Computed values

r²SCAN+rVV10 with HSE06 band edges predicts that an YNiSb (110) (F-43m)/GeO2 (110) (P42/mnm) junction has a valence offset (film less substrate) of 3.55 eV and a conduction offset (film less substrate) of 0.20 eV.
r²SCAN+rVV10 with HSE06 band edges predicts that a SrTe (100) (Fm-3m)/CuCl (100) (F-43m) junction has a valence offset (film less substrate) of 0.01 eV and a conduction offset (film less substrate) of -0.15 eV.
r²SCAN+rVV10 with HSE06 band edges gives F-43m AlAs(110) on P-4m2 AlInAs2(100) [zincblende (110)], fit 3 (remark: this method missed its lab check) a valence offset (film less substrate) of -0.47 eV and a conduction offset (film less substrate) of 0.11 eV.
r²SCAN+rVV10 with dielectric-dependent hybrid r²SCAN band edges predicts that an AgGaSe2 (103) (I-42d)/CuAlTe2 (103) (I-42d) junction (remark: not checked against measurements) has a valence offset (film less substrate) of -0.72 eV and a conduction offset (film less substrate) of -1.34 eV.
r²SCAN+rVV10 with HSE06 band edges gives a GaP (110) (F-43m)/Ga2AsP (100) (P-4m2) [zincblende (110)] junction, lattice match 3 (remark: this method missed its lab check) a valence offset (film less substrate) of -0.35 eV and a conduction offset (film less substrate) of 0.11 eV.
r²SCAN+rVV10 with HSE06 band edges predicts that Pnma LaRhO3(001) on P-4m2 AlInP2(100) [zincblende (110)] has a valence offset (film less substrate) of -0.84 eV and a conduction offset (film less substrate) of -0.88 eV.
r²SCAN+rVV10 with HSE06 band edges gives a Ba2ZnN2 (001) (I4/mmm)/PbS (100) (Fm-3m) junction a valence offset (film less substrate) of -0.65 eV.
r²SCAN+rVV10 with HSE06 band edges predicts that Pbcm TlF(100) on R-3 ZnSnF6(01-12) has a valence offset (film less substrate) of 5.60 eV and a conduction offset (film less substrate) of 2.77 eV.